Calculated properties

| crystal | symmetry | case | functional | remark | result |
|---|---|---|---|---|---|
| Mg₃Pd₄In₂ | #164 | cell parameters taken from Mg₃Pd₄Al₂ | BEEF-vdW | - | density of states within about 0.2 eV of the Fermi level 0.346 states/eV per atom |
| KY₂NbO₆ | #146 | - | DFT-PBEsol | - | lowest optical phonon at the zone centre (negative if imaginary) 94.26 cm⁻¹; mean electronic relative permittivity 4.150; long-wavelength refractive index (mean over directions) 2.037; birefringence (extraordinary less ordinary index) -0.058 |
| B₂AsSb | #115 | sheared by +4.5% between the [100] and [001] axes | GW (G₀W₀@HSE06) | - | calculated band gap 1.32 eV |
| La₂Ru₃Fe | #166 | - | DFT-PBEsol | without LO-TO splitting | highest zone-center phonon frequency 240 cm⁻¹ |
| Cs₃NbSeTe₃ | #160 | - | r2SCAN+D3(BJ) | doubtful: it includes the strain energy of another functional's geometry | formation energy -1.08 eV per atom |
| TlSnI₃ | #148 | - | HISS | - | lowest optical phonon at the zone centre (negative if imaginary) 16.69 cm⁻¹ |
| Sr₃SSe₂ | #164 | - | mTASK | - | hole mass (harmonic mean over directions) 0.654 m_e |
| CsCdSb | #194 | - | DFT-r2SCAN | - | formation energy -0.53 eV per atom |
| Si₇C | #25 | - | DFT-PBEsol | - | volume 17.1 Å³ per atom |
| CsZnAs | #12 | at 2 gigapascals | DFT-r2SCAN | - | volume 30.4 Å³ per atom |
| In₂HfBr₂I₄ | #12 | - | TM | - | volume 35.5 Å³ per atom |
| MgCdZn₃O₅ | #44 | - | DFT (LDA) | - | hole mass (harmonic mean over directions) 0.545 m_e |
| Y5InN6 | P2/m | - | DFT-HSE06 | - | lowest optical phonon at the zone centre (negative if imaginary) 90.73 cm⁻¹ |
| Mo₂Ru₄AgAl | #166 | under uniaxial strain of -2.4% in the [0001] direction | DFT-r2SCAN | without LO-TO splitting | highest zone-center phonon frequency 389 cm⁻¹ |
| BaSrPdAg | Amm2 | +2% biaxial strain in the (001) plane | DFT (LDA) | - | density of states within about 0.2 eV of the Fermi level 0.534 states/eV per atom; mean Fermi velocity 4.669 10⁵ m/s; energy relative to the unstrained cell 3.563 meV/atom; mean in-plane stress, positive in tension 1.098 GPa |
| IrNi₅ | #65 | biaxially strained by -1.5% in the (010) plane | r2SCAN+rVV10 | - | net magnetic moment 0.78 μB per atom |